Computed values

aqueous complexation reaction [Ce(HO2)(H2O)7]³⁺ + HO2⁻ = [Ce(HO2)2(H2O)5]²⁺ + 2 H2O, ligand, in any protonation state: peroxide
functional: ωB97M-V/C-PCM//B3LYP-D4 with no outer waters
remark: the same calculation in ωB97M-V/SMD missed its lab check
log10 K_assoc at T = 25 °C: 31.2

indium gallium oxide (amorphous, 2 In per 1 Ga), O atom (bonded to 3 In and 1 Ga; 3.59 Å from the defect) at interstitial H (charge +1; as a hydroxyl; nearest metals In at 2.6 Å, In at 2.6 Å, In at 2.9 Å, In at 3.2 Å and Ga at 3.4 Å)
functional: r2SCAN
remark: such values missed their lab check; a learned potential made the glass
¹⁷O C_Q: -1.96 MHz
EFG asymmetry parameter η: 0.05

gaseous SiH2F2, 10 Pa in 100 Pa of N2
functional: unimolecular rate theory on CCSD(T)//PBE0-D3(BJ)
remark: the same calculation in ωB97M-V missed its lab check on main-group rates
log10 of the total first-order rate constant for one-step unimolecular decomposition, in s⁻¹, at 100 °C: -36.5
log10 of the total first-order rate constant for one-step unimolecular decomposition, in s⁻¹, at 200 °C: -25.9
log10 of the total first-order rate constant for one-step unimolecular decomposition, in s⁻¹, at 300 °C: -19.1
log10 of the total first-order rate constant for one-step unimolecular decomposition, in s⁻¹, at 400 °C: -14.3

single gas-phase pair of neutral Nb and Ag atoms, lowest electronic state found, classical scattering by the repulsive part of the potential, by centre-of-mass energy
functional: scalar-relativistic CCSD(T)
remark: not checked against measurements
diffusion cross section at 100 eV: 4.80 Å²
diffusion cross section at 300 eV: 3.10 Å²
diffusion cross section at 1000 eV: 1.80 Å²
diffusion cross section at 3000 eV: 0.970 Å²

Cl_i in a-In-Ga-O (In:Ga = 1:1), at a site where it rests at charge -1 as a chloride ion, with Cl bonded to In at 2.47 Å, In at 2.80 Å, Fermi level at the conduction band minimum, against ½Cl2
functional: HSE06 (relaxed in HSE06)
remark: a learned potential made the glass; not checked against measurements; one site in one model; includes a lasting rearrangement of the glass
formation energy at charge -1: -0.14 eV

bare Ru(0001), I atom (bonded to 3 Ru of the surface) of reacted TiI4 (split into I3Ti (on Ru) and I (on Ru)), coverage 0.99 per nm²
functional: RPBE ΔSCF on r2SCAN+rVV10 geometries
remark: not checked against measurements; other products may be lower
core-level I 3d5/2 binding-energy shift (relative to I bonded to Ti in gaseous titanium tetraiodide, after adding the adsorbate-free surface's work function): -1.14 eV

monoclinic InGaZnO4 in P2/m, monoclinic, Ga-site Mn (Mn_Ga), Ga and Zn ordered in rows, charge 0, spin 2, about Cs symmetry, nucleus: Ga with 5 O at 1.87 to 2.18 Å, 3.33 Å from the atom with the most spin, mean of 2 alike
functional: HSE06
remark: the isotropic part lacks core polarization
principal value of A(⁶⁹Ga) closest to zero: 10.5 MHz
⁶⁹Ga principal hyperfine coupling constant (second largest in magnitude): 11.0 MHz
largest-magnitude principal value of the ⁶⁹Ga hyperfine tensor: 12.8 MHz

hydrogen-terminated silicon (111) surface with a single hydrogen atom on every outermost silicon atom, ordered monolayer of the alkene C10H20 (Si-H* + R-CH=CH2 → Si-CH2CH2R*, R = octyl), 3.13 molecules per nm², 2 per cell
functional: r2SCAN+rVV10 on rev-vdW-DF2 geometries
remark: not checked against measurements
grafting energy per molecule from the vapour onto the ungrafted surface (favourable when negative): -1.98 eV